First-principles data

| formula | symmetry | case | theory | remark | E_surf [J m⁻²] | measured |
|---|---|---|---|---|---|---|
| Al3PAs2(100) surface | I-4m2 | 8.0 Å thick film | revPBE | doubtful: it includes the strain energy of another functional's geometry | 0.67 | - |
| AlBN2(11-20) surface | P3m1 | 5.7 Å thick film | DFT (LDA) | doubtful: it includes the strain energy of another functional's geometry | 1.08 | - |
| Pb3GeSn2(010) surface | Imm2 | 20.9 Å thick film | PBE+D3(BJ) | doubtful: it includes the strain energy of another functional's geometry | 0.58 | - |
| titanium(IV) oxide-II(001) surface | Pbcn | 9.9 Å thick film | Buckingham (force field) | - | 1.90 | TiO2 (rutile, P42/mnm): mean surface energy 2.2 J/m² (anhydrous surface) |